rock salt SbY (Fm-3m, No. 225), Li_i⁰ defect, 32-atom cell, Y-rich | DFT (PBEsol) | defect formation energy: 0.05 eV
BiSb3Te6 (P1), As substituting for Te (site 3 of 6), 1 in 18 | PET-OMat-S+D3(BJ) (machine-learned potential) | substitution energy: 0.69 eV
GaSeTeTl(100) (P4/mbm, No. 127), 4.2 Å film | DFT (PBE) | ionization energy: 5.36 eV
Ag2Cu2In4Ni3Pd5 (Cm, No. 8) | DFT (PBEsol) | volume: 14.9 Å³/atom
AsGa3P2(010) (Imm2, No. 44), 5.8 Å film | DFT-LDA | ionization energy: 5.33 eV
4H-CSi | HSE06@PBE | theoretical smallest direct gap: 4.424 eV; vs measured: CSi (cubic, F-43m): smallest direct gap 6.0 eV (300 K)
Pb2S2SeSn(11-20) (P3m1, No. 156), 8.5 Å film | HSE06@PBE | electron affinity: 3.24 eV
AgBiCl2O (Cmcm, No. 63), two-dimensional crystal, 1 layer | r2SCAN+D3(BJ) | ionization energy: 4.97 eV
Se2Sn3Te (Immm, No. 71), V_Sn⁰ defect (site 2 of 2), 30-atom cell | r2SCAN meta-GGA | mean outward shift of the defect site's first shell of neighbours: 0.054 Å | largest shift of a host atom: 0.184 Å
Si-III, O_i⁰ defect, 32-atom cell | DFT (PBE) | largest shift of a host atom: 0.410 Å
L10 CuNi, Au_Cu defect, 1 in 16 | r2SCAN+rVV10 | substitution energy: 0.27 eV
C2HfNb(110) (P4/mmm, No. 123), 4.6 Å film | DFT (PBE) | theoretical band gap: 0.00 eV
β-Cl3CrCs(100), 6.2 Å film | PBEsol+U (remark: not the ground state; doubtful: it includes the strain energy of another functional's geometry) | surface energy: 0.11 J/m2
CuLa4O8Pt (Cmmm, No. 65) | DFT (PBEsol) | volume: 14.3 Å³/atom
BN (Fmm2, No. 42), two-dimensional crystal, 1 layer | rSCAN (remark: doubtful: it includes the strain energy of another functional's geometry) | energy of formation: -1.42 eV/atom
AgGaMg2Se4 (Pmn2_1, No. 31) | DFT (PBEsol) | hole mass (harmonic mean over directions): 0.447 m_e
beta-N4Si3, V_N⁰ defect (site 1 of 2), 28-atom cell, Si-rich | PET-OMat-S (machine-learned potential) | defect formation energy: 2.69 eV
CsCl-type MgSc(110), 15.1 Å film | r2SCAN+rVV10 | work function: 3.92 eV
AlBaGa3Sr(11-20) (P3m1, No. 156), 8.8 Å film | PET-OMAD-S (machine-learned potential) | surface energy: 0.78 J/m2
NTaZr(100) (P4/nmm, No. 129), 6.2 Å film | DFT (PBEsol) | work function: 3.86 eV
NiPtZr2(010) (P2_1/m, No. 11), 4.2 Å film | DFT (PBE) | density of states within about 0.2 eV of the Fermi level: 0.957 states/eV per atom
Fe4HfSc (F-43m, No. 216), V_Sc⁰ defect, 24-atom cell, from the pure elements | DFT (PBEsol) | defect formation energy: 3.49 eV
ordered PbSe0.2Te0.8 (I4/mmm, No. 139), V_Te⁰ defect (site 1 of 2), 30-atom cell | DFT (PBEsol) (remark: doubtful) | net spin moment of the cell: 0.174 μB | largest spin moment on one atom: 0.047 μB
Hf2O7Y2 (C2/m, No. 12), V_O⁰ defect (2-fold site), 33-atom cell, from the pure elements | r2SCAN meta-GGA (remark: doubtful: it includes the strain energy of another functional's geometry) | defect formation energy: 6.61 eV
HfPtSe6Sn (P3m1, No. 156), Ti_Sn defect, 1 in 4 | MACE-MPA-0+D3(BJ) (machine-learned potential) | substitution energy: -2.10 eV
O6SiSnZn2 (R3, No. 146) | DFT (PBE) (remark: doubtful: it includes the strain energy of another functional's geometry) | energy of formation: -1.75 eV/atom
O4SiTi(010) (Cmmm, No. 65), 9.5 Å film | r2SCAN meta-GGA | ionization energy: 7.71 eV
B4 MgSe(11-20), 4.2 Å film | PW91 | surface energy: 0.41 J/m2
Al16Ir7Ti6 (Fm-3m, No. 225), Zr_Ti defect, 1 in 6 | DFT (PBE) | substitution energy: -0.49 eV
B6Eu (Pm-3m, No. 221), V_Eu⁰ defect, 28-atom cell, B-rich | DFT (PBEsol) | defect formation energy: 2.04 eV
Ge6PbSi5 (P3m1, No. 156) | DFT-LDA | density of states within about 0.4 eV of the Fermi level: 0.133 states/eV per atom
AlGa2InO6 (R3, No. 146) | r2SCAN meta-GGA | lattice constant a: 5.070 Å | lattice constant c: 13.64 Å